Calculated properties

1. Ba2Cu4GaZn3 (P-4m2): GGA-PBEsol average DOS within approximately ±0.2 eV of the Fermi level 0.478 states/eV per atom